PBEsol ΔSCF on r2SCAN+rVV10 geometries gives a Zr atom (bonded to 4 N, and to 2 O of the surface) of intact adsorbed Zr(NEtMe)4 on ZrO$_{2}$($\bar{1}$11) (monoclinic, clean surface) (coverage 0.75 per nm²) (remark: its lab check passed, but had no case like this; its calibration, in a metal, may not carry over; less sure for a transition metal in a compound) a Zr 3d5/2 core ionization energy (relative to the vacuum level of the surface with no adsorbate, calibrated using one experimental peak) of 185.37 eV.

TASK on r2SCAN geometries gives anatase TiO2 (I41/amd) with F on 3.12% of the O sites (1.8×10²¹ cm⁻³) (periodic array of neutral dopants, at the undoped r2SCAN lattice, no spin-orbit coupling) (remark: the same calculation in HSE06 missed its lab check) an optical effective mass along the c axis (undoped host, rigid bands, same electron concentration) of 13.3 m0 and an optical effective mass perpendicular to the c axis (undoped host, rigid bands, same electron concentration) of 0.774 m0.

r2SCAN-D4/SMD//B3LYP-D4 predicts that aqueous cleavage of the Si-H bond of SiH-H at an edge of a ten-atom, H-capped silicon cage mimicking a (100) face, by NH$_{2}$O⁻ (3 further explicit waters, etchant at 1 mol/L, associative path) (remark: this method missed its lab check) has a Gibbs free energy of the reactant complex relative to the separated reactants at 25 °C of 22.8 kJ/mol, a Gibbs energy of the addition intermediate at 25 °C measured from the isolated reactants of 4.2 kJ/mol, a ΔG(TS2, Si–H cleavage + H transfer) vs. separated reactants at 25 °C of 59.3 kJ/mol and a ΔG of the product complex vs. separated reactants (25 °C) of -55.0 kJ/mol.

PBE0-D3(BJ)//ωB97X-D3(BJ) gives the product complex of the gas-phase ligand exchange HfI4 + Al(C2H5)3 → Hf(C2H5)I3 + Al(C2H5)2I (singlet) (remark: not checked against measurements) a relative enthalpy at 298 K (vs. separated reactants) of -90.8 kJ/mol.

transition-state theory on r2SCAN+rVV10 predicts that the reaction SiCl3* → SiCl2* + Cl* (further dissociation; following Si2Cl6 → SiCl3* + SiCl3*; the grafted Si is bonded to no atom of the surface; SiCl3 = trichlorosilyl) on TiN(100) surface, no adsorbates or surface termination groups (1.16 nm² cell) (remark: not checked against measurements; its electronic state is in doubt) has a log10[k(100 °C)/s⁻¹] of 2.6, a log10[k(200 °C)/s⁻¹] of 4.9, a log10[k(300 °C)/s⁻¹] of 6.3 and a log10[k(400 °C)/s⁻¹] of 7.3.

LAK on r2SCAN geometries gives an O atom (bonded to 1 Ga and 2 Zn at 1.82 to 2.00 Å) in amorphous In-Ga-Zn-O (In:Ga:Zn = 2:1:2) (defect-free, quenched sample 5) (remark: such values missed their lab check; a learned potential made the glass) a C_Q(¹⁷O) of -1.98 MHz.

B3LYP-D4/C-PCM with 12 explicit outer waters predicts that the monocation [Cr(H$_{3}$SiO$_{4}$)$_{2}$(H$_{2}$O)$_{4}$]⁺ in water solution (octahedral, quartet, ligand bound by 2 O, protonated at O ×6; ligand, in any protonation state: silicate) has an average Cr–O(ligand) bond length of 1.917 Å, an average Cr–OH₂ bond length of 2.046 Å, a number of hydrogen bonds donated to outer-sphere water molecules of 10 and a number of H-bonds accepted by the solute from the outer waters of 5.

PBEsol predicts that the band of the Ge-P stretch of PH2 bonded to Ge (one mode per cell) at the reacting site after the step PH3(g) → PH2* + H* (at two bonded surface atoms (bare Ge and bare Ge)) on otherwise hydrogen-terminated Ge(110) surface (1.4 nm² cell) (remark: another conformer than in r2SCAN+rVV10; the product may have lower forms) has a harmonic frequency of 331 cm⁻¹.

PW6B95-D3(BJ)//ωB97X-D3(BJ) predicts that the gas-phase ligand exchange SiHCl2CH3 + Al(CH3)3 → SiCl2(CH3)2 + AlH(CH3)2 (remark: not checked against measurements) has a ΔH‡ (298 K, singlet path, vs. separated reactants) of 71.1 kJ/mol.

r²SCAN predicts that a Co dopant on an Al site in rhombohedral LaAlO$_{3}$ (R$\bar{3}$c) (charge 0) (remark: such values missed their lab check, which had only other elements) has an initial-state E$_{B}$(defective) − E$_{B}$(pristine) for La 3d, averaged over 8 atoms 3.3 Å from the defect center of -0.04 eV and an initial-state E$_{B}$(defective) − E$_{B}$(pristine) for Al 2p, averaged over 2 atoms 3.8 Å from the defect center of 0.06 eV.

PBEsol gives polar orthorhombic HfO$_{2}$ (space group Pca2_1) with 3.12% of the cations replaced by Sc and 1.56% of the anions replaced by H (stress-free, one quasi-random Hf31ScO63H cell, uniform polarization reversal with the polar and spacer layers swapping roles) (remark: not checked against measurements; another path to the same state is lower) a polarization reversal barrier of 94.8 meV per formula unit.

r²SCAN predicts that an O atom (of a hydroxyl; neighbours Ga at 1.84 Å (which has 4 O), Ga at 1.92 Å (5 O); H at 0.993 Å; 0.99 Å from the defect) at interstitial H (charge +1; as a hydroxyl; nearest metals Ga at 2.3 Å, Ga at 2.4 Å, Ga at 2.6 Å, Ga at 3.3 Å and Ga at 3.3 Å) in non-crystalline Ga-Zn oxide of metal composition Ga:Zn = 2:1 (remark: such values missed their lab check; a learned potential made the glass) has a C_Q(¹⁷O) of 7.75 MHz and a η (EFG) of 0.42.

rev-vdW-DF2 predicts that the band of the umbrella of GeH3 bonded to Si (one mode per cell) at the reacting site after the step Ge2H6(g) → GeH3* + GeH3* (at the two atoms of one dimer (bare Si and bare Sn)) on otherwise H-passivated Si(001)-(2×1) surface (2.4 nm² cell) (remark: the product may have lower forms) has a harmonic frequency of 756 cm⁻¹.

DD-RSH-CAM gives a Ru interstitial defect in InAl$_{3}$P$_{4}$ (P$\bar{4}$3m) (an ordered alloy) a d$_{NN}$(Ru–Al) at q = +2 of 2.55 Å, a d$_{NN}$(Ru–Al) at q = +1 of 2.51 Å, a d$_{NN}$(Ru–Al) at q = 0 of 2.47 Å and a d$_{NN}$(Ru–P) at q = -2 of 2.54 Å.

RPBE-D3//r2SCAN+rVV10 predicts that WCl5 adsorbed on amorphous HfO2 with 6.7 F per nm² (coverage 0.84 per nm², intact) (remark: not checked against measurements; one small patch, and a learned potential made the glass; the surface is metastable, as it has a lower form; a bond of the surface opens) has an E$_{slab}$+ads − E$_{slab}$ − E$_{ads}$,free of -1.22 eV.

r2SCAN on r2SCAN+rVV10 geometries predicts that the reaction Ge-Se + H2O → Ge-OH + H-Se of one molecule with one Ge-Se bond in GeSe$_{2}$ with an amorphous structure (mean over 3 typical bonds) (remark: barely checked against measurements; a learned potential made the glass; probably about 0.2 eV too low, to judge by coupled cluster on molecules; at some sites a higher saddle may lie on the way) has a transition-state energy relative to the gas-phase molecule and pristine glass of 1.14 eV and a barrier height from the molecule's lowest-energy configuration adjacent to the bond of 1.39 eV.